{"compound": "CoPS(100) slab", "space_group": "P2_13, #198", "method": "r2SCAN", "adsorption energy of the undissociated H2 molecule with the r²SCAN meta-GGA [eV]": -0.31}